KLiMn2Si4O12 (C2/m); r2SCAN+U; net magnetic moment μ: 0.00 Bohr magnetons per atom
C6H2N3Cl3 (P2_1); r2SCAN+rVV10; E_hull: 337 meV/atom; crystal binding energy relative to isolated atoms: 4.84 eV per atom; theoretical density: 1.90 g cm⁻³
Nd2Zn5Pb (Cmcm); r2SCAN; number of 5d electrons per neodymium atom in filled states: 2.7; occupied Nd 5d band centre relative to EF: -1.94 eV; number of 3d electrons per zinc atom in filled states: 10; occupied Zn 3d band centre relative to EF: -7.36 eV; number of 6s electrons per lead atom in filled states: 1.6; occupied Pb 6s band centre relative to EF: -9.01 eV
AuRb3I2 (Immm); r2SCAN+rVV10 shifted to the HSE06 gap; direct absorption edge (α = 1 μm⁻¹): 3.98 eV; computed absorption onset relative to the band gap: 0.03 eV; direct absorption edge (α = 10 μm⁻¹): 4.02 eV; absorption coefficient at 589 nm from direct transitions: 0.00 per μm; photovoltaic efficiency limit of a 0.5 μm film from direct optical transitions: 0.0 %
InAg5Sr (I-4m2); r2SCAN; EFG Vzz (Sr): -1.66 ×10²¹ V/m²; EFG asymmetry parameter η at the Sr site: 0.00; unsigned quadrupole coupling constant (QCC) of Sr: 12.3 MHz; highest ν_NQR(Sr): 2.04 MHz; EFG Vzz (In): -2.35 ×10²¹ V/m²; EFG asymmetry parameter η at the In site: 0.00
UNa2KF6 (R3); r2SCAN+U; shortest Na–F bond length: 2.23 angstrom; shortest U–F bond length: 2.34 angstrom; shortest K–F bond length: 2.62 angstrom
Al3RhHf2 (R-3m); r2SCAN; ratio of absorption cross-section to particle volume for a small sphere suspended in water at wavelengths of 400 to 700 nm: 19 μm²/μm³; ratio of absorption cross-section to particle volume for a small sphere suspended in water at wavelengths of 700 to 1350 nm: 5.0 μm²/μm³
BaCa2Zn2Si2 (R-3m); r2SCAN; CIE 1976 lightness: 73; colour parameter a*: -3; yellowness (b*): -5; CIELAB chroma C*: 6